Simulation summary

Crystal; Space group; Theory; Result
Sr2Pd4AuGa3; P-4m2; r2SCAN; compression modulus 89 GPa
Sr3Fe2IrO9; P-3m1; r2SCAN+U; compression modulus 157 GPa
La3Mg7Rh4; C2/m; r2SCAN; "shear modulus 23.3 GPa; elastic modulus 62.5 GPa; Poisson's coefficient ν 0.34; mass density 5.46 g cm⁻³; bulk modulus under hydrostatic loading 65.8 GPa; AU 0.90"
Ba8IrO2; C2/m; r2SCAN+rVV10; "5p orbital population per Ba atom (occupied states) 5.9; centre of gravity of the occupied Ba 5p states with respect to the Fermi energy -14.17 eV; 5d orbital population per Ir atom (occupied states) 8.9; centre of gravity of the occupied Ir 5d states with respect to the Fermi energy -1.96 eV; 2p orbital population per O atom (occupied states) 5.3; centre of gravity of the occupied O 2p states with respect to the Fermi energy -3.84 eV"
C4H16Cd2O15S; C2/c; r2SCAN+rVV10; E_form -1.06 eV per atom
Ba2CuAu6In; C2/m; r2SCAN; "ħω_p 3.62 eV; vF,rms 5.87 ×10⁵ m/s; product of electrical resistivity ρ and carrier mean free path λ 23.5 ×10⁻¹⁶ Ω m²; smallest principal plasma frequency 2.45 eV; plasma frequency along the direction where it is highest 4.18 eV; electrical resistivity times electron mean free path (ρ·λ) for transport along the best axis 17.8 ×10⁻¹⁶ Ω m²"
MnHf4(PO4)6; R-3; r2SCAN+U; "closest P–O contact distance 1.51 Å; closest Hf–O contact distance 2.00 Å; closest Mn–O contact distance 2.28 Å"
Na3CuSe2; R-3c; r2SCAN+rVV10; calculated electronic band gap 2.25 eV